Computed values

At the HISS + one-dimensional multiphonon theory with HSE06 coupling level, the (V(O)–La(Hf)) defect complex in monoclinic hafnium oxide (O site with 3 Hf ligands, mean bond length 2.08 Å, net spin moment 1 μB when the charge is 0 and 0 μB when it is -1) (remark: other routes probably dominate; such values missed their lab check badly, and real capture can be far faster) shows a direct multiphonon capture cross-section at 300 K (electron capture at charge 0) of 5.2e-17 cm².
At the HISS + one-dimensional multiphonon theory with HSE06 coupling level, the point defect V(O) in monoclinic IGZO (InGaZnO4) (space group P2/m, #10) (ordered cation arrangement, at the O site with 1 Ga and 3 In nearest neighbours, mean distance 2.15 Å, net magnetization 0 μB in charge state +2 and 1 μB in charge state +1, metastable structure in charge state +1) (remark: one charge is never the lowest (negative U); from an extrapolated curve; near or past the s-wave limit, so it only shows fast capture; such values missed their lab check badly, and real capture can be far faster) shows a direct multiphonon capture cross-section at 300 K (electron capture at charge +2) of 1.1e-12 cm².
At the HISS + one-dimensional multiphonon theory with HSE06 coupling level, interstitial N in beta-Ga2O3 (space group C2/m) (net spin 1 μB at charge 0 and 0 μB at charge -1, in a metastable form at charge -1) (remark: such values missed their lab check badly, and real capture can be far faster) shows a direct multiphonon capture cross-section at 300 K (electron capture at charge 0) of 1.5e-16 cm².
According to HISS + one-dimensional multiphonon theory with HSE06 coupling, the point defect Au(i) in 4H-silicon carbide (space group P6_3mc, #186) (total magnetization (μB): 0 for q = +1, 1 for q = 0, metastable minimum for q = +1) (remark: one charge is never the lowest (negative U); from an extrapolated curve; such values missed their lab check badly, and real capture can be far faster) has a direct multiphonon capture cross-section at 300 K (electron capture at charge +1) of 1.3e-14 cm².
According to HISS + one-dimensional multiphonon theory with HSE06 coupling, the (N(i)–S(Si)) defect complex in silicon (Si) (total magnetization (μB): 0 for q = +1, 1 for q = 0) (remark: depends on the cell's size; from an extrapolated curve; near or past the s-wave limit, so it only shows fast capture; such values missed their lab check badly, and real capture can be far faster) has a direct multiphonon capture cross-section at 300 K (electron capture at charge +1) of 1.7e-13 cm².
According to HISS + one-dimensional multiphonon theory with HSE06 coupling, Os on Ga's site in wurtzite GaN (space group P63mc) (net spin 2 μB at charge +3 and 1 μB at charge +2) (remark: the repulsion is overstated; such values missed their lab check badly, and real capture can be far faster) has a direct multiphonon capture cross-section at 300 K (hole capture at charge +2) of 1.6e-20 cm².
According to r²SCAN + one-dimensional multiphonon theory with HSE06 coupling, Sb on Si's site in α-quartz SiO2 (space group P3221) (net spin 1 μB at charge 0 and 0 μB at charge -1, in a metastable form at charge 0) (remark: other routes probably dominate; such values missed their lab check badly, and real capture can be far faster) has a direct multiphonon capture cross-section at 300 K (hole capture at charge -1) of 8.2e-20 cm².
According to HISS + one-dimensional multiphonon theory with HSE06 coupling, the (V(N)–Ge(Si)) defect complex in β-silicon nitride (N site in a shell of 3 Si, mean radius 1.73 Å, charge states 0 and -1 with net moments of 1 μB and 0 μB respectively, the -1 state being metastable) (remark: depends on where the coupling is taken; such values missed their lab check badly, and real capture can be far faster) has a direct multiphonon capture cross-section at 300 K (electron capture at charge 0) of 5.9e-22 cm².
At the HISS + one-dimensional multiphonon theory with HSE06 coupling level, the point defect V(Ga) in CuAu-I ordered GaInAs2 (total magnetization (μB): 1 for q = -2, 0 for q = -3) (remark: depends on where the coupling is taken; such values missed their lab check badly, and real capture can be far faster) shows a direct multiphonon capture cross-section at 300 K (electron capture at charge -2) of 4.3e-18 cm².
At the DD-r²SCAN + one-dimensional multiphonon theory with HSE06 coupling level, Al on Zr's site in monoclinic ZrO2 (space group P21/c) (net spin 2 μB at charge +1 and 1 μB at charge 0) (remark: the same atoms are lower as another defect; the host also self-traps holes; from an extrapolated curve; such values missed their lab check badly, and real capture can be far faster) shows a direct multiphonon capture cross-section at 300 K (hole capture at charge 0) of 1e-14 cm².